Q: What does DFT-r2SCAN give for ZrCu₄Zn₈ (#139)?
A: The free-carrier plasma frequency is 4.44 eV, the Fermi-surface rms average of vF is 5.63 ×10⁵ m/s, the resistivity–mean free path product (ρλ) is 15.0 ×10⁻¹⁶ Ω m², the minimum plasma frequency is 4.17 eV, the ωp,max is 4.94 eV and the resistivity scaling figure of merit ρλ for the best axis is 13.0 ×10⁻¹⁶ Ω m².

Task: estimate the DFT-r2SCAN result for GaPO4 (I-4).
Answer: Pugh's ductility index (B/G) 1.31, speed of longitudinal sound waves 4.16 km/s, transverse wave speed cT 2.56 km/s, average acoustic velocity 2.82 km/s, θD 342 K and glass limit of κ_lat 0.85 W/mK

Q: What does r2SCAN+rVV10 give for Li₂YPuTe₄ (#10)?
A: The hull distance is 5 meV atom⁻¹, the cohesive energy is 4.09 eV per atom, the density is 6.12 g/cc and the SOC-corrected formation energy is -1.407 eV per atom.

Q: What does r2SCAN+rVV10 give for LaAuTe2 (P-421m)?
A: The CBM effective mass is 0.26 m_e.

Task: estimate the DFT-r2SCAN result for FeAl₅ (#51).
Answer: ⟨ε2^inter⟩ (800–2500 nm) 46

Q: What does r2SCAN+rVV10 give for C₃H₉AlCl₂OSi (#14)?
A: The electric field gradient Vzz at O is -6.35 ×10²¹ V/m², the quadrupole asymmetry parameter for oxygen is 0.58, the size of the O NMR quadrupolar coupling CQ is 3.93 MHz and the highest NQR transition frequency for O is 1.11 MHz.

Task: estimate the r2SCAN+rVV10 shifted to the HSE06 gap result for Sb(SO₄)F₃ (#19).
Answer: threshold energy for direct absorption of 1 per micrometer 5.63 eV, calculated absorption onset relative to the band gap 0.60 eV, threshold energy for direct absorption of 10 per micrometer 6.68 eV, α at 589 nm (direct transitions only) 0.00 per μm and η_max of an ideal 0.5 μm thick solar cell (direct transitions only) 0.0 %

Q: What does DFT-r2SCAN give for La₂YRh₄Sn₃ (#115)?
A: The imaginary dielectric function ε2 (interband only) at 3 eV is 13 and the imaginary dielectric function ε2 (interband only) at 5 eV is 7.0.

Q: What does DFT-r2SCAN give for Lu4Os7Ge6 (Im-3m)?
A: The occupation n_5d per Lu atom is 2.3, the barycentre of the filled part of the Lu 5d band referenced to the Fermi energy is -3.29 eV, the occupation n_4f per Lu atom is 14, the barycentre of the filled part of the Lu 4f band referenced to the Fermi energy is -4.22 eV, the occupation n_5d per Os atom is 7.1 and the barycentre of the filled part of the Os 5d band referenced to the Fermi energy is -2.50 eV.

Task: estimate the DFT-r2SCAN result for stillwellite PrSiBO₅.
Answer: valence-band separation Ev1 − Ev2 0.40 eV

Task: estimate the DFT-r2SCAN result for Nd(IO₃)₃ (#14).
Answer: valence-band separation Ev1 − Ev2 0.00 eV

Q: What does DFT-r2SCAN give for LaRh2Pt (R-3m)?
A: The C_abs/V of a small sphere in water (400–700 nm) is 13 μm²/μm³ and the C_abs/V of a small sphere in water (700–1350 nm) is 3.4 μm²/μm³.